DFT results

formula; symmetry; functional; result
SrCrF4; I4/mcm, no. 140; r2SCAN+U; "ΔE for F2 release 8.23 eV per molecule; relative mass loss Δm/m_0 for the first F2 release step 17.6 %"
HfVI6; R3, no. 146; r2SCAN+U; volume 40 Å³ per atom